formula; space group; case; method; result; experimental value
V1 Zr1; Pm3̄m; -; r2SCAN meta-GGA; "electronic density of states near the Fermi level (within about 0.4 eV) 0.745 states/eV per atom; spin polarisation near the Fermi level -43.02 %; maximum site-projected spin moment 2.049 Bohr magnetons"; -
Hf1 Pt1 Si1; Pnma; (001) surface, 15.0 Å thick film; vdW-DF2; E_vac − EF 4.05 eV; -
Ga4 S1 Se2 Te1; P3m1; -; PBE+D3(BJ); "lattice parameter a 3.816 Å; lattice constant c 15.97 Å"; -
Co4 Ru1; C2/m; -; DFT (PBEsol); V/N 10.9 Å³ per atom; -
S1 Se3 Ta1 W1; P3m1; Se-site Bi (site 2 of 3), on 1 of 12 sublattice sites; DFT-LDA; electronic density of states near the Fermi level (within about 0.4 eV) 0.285 states/eV per atom; -
half-Heusler ZrCoSb; -; -; r2SCAN meta-GGA; theoretical band-gap energy 1.21 eV; -
Pb1 Ti3; P6₃/mmc; (0001) surface, 4.7 Å thick film; SevenNet-0 (machine-learned potential); surface formation energy 1.10 J/m2; -
Ca1 Cd1 Mo2 O8; I4̄; Mo-site Nb (site 2 of 2), on 1 of 4 sublattice sites; PBEsol+U; "net spin magnetisation per cell 1 Bohr magnetons; maximum site-projected spin moment 0.135 Bohr magnetons"; -
Ge2 Se1 Te1; Cm; (010) surface, 8.1 Å thick film; r2SCAN meta-GGA; surface formation energy 0.28 J/m2; -
Mg1 O5 Zn4; R3m; Zn-site Ga (site 4 of 4), dopant: Ga, 25%; PBEsol+U; "theoretical largest eigenvalue gap in the neighborhood of the Fermi level 0.581 eV; theoretical E_gap (HOMO-LUMO) 0.000 eV"; Zn0.8Mg0.2O (alloy, wurtzite, P63mc): optical gap 3.75 eV (film, 300 K, nominal composition, Mg fraction 0.1725 by EDX, Tauc plot of absorption)
SrZn2AsSb; P3m1; (11-20) surface, 8.7 Å film; DFT (PBEsol); ionization potential 3.85 eV; -
TiSi2C3; P63mc; -; HSE06 hybrid DFT; "theoretical largest eigenvalue gap in the neighborhood of the Fermi level 1.878 eV; theoretical E_gap (HOMO-LUMO) 1.878 eV"; -
Ga2 S1 Se1; -; nanosheet; DFT (PBE); conduction-band effective mass 0.19 m_e; -
Cd2 S1 Se1; R3m; (112̄0) surface, 4.2 Å thick film; DFT (PBEsol); "average distance from each atom to its closest neighbor 2.484 Å; slab thickness d between the centres of the outermost atoms 2.716 Å; minimum interatomic distance 2.450 Å"; -
In1 O6 Sc1 Y2; R3; -; DFT (PBEsol); "lattice parameter a 5.586 Å; lattice constant c 14.54 Å"; -
Cs4 Ge1 I12 Sn1; R3̄m; -; r²SCAN+D3(BJ)-ATM; V/N 43.4 Å³ per atom; -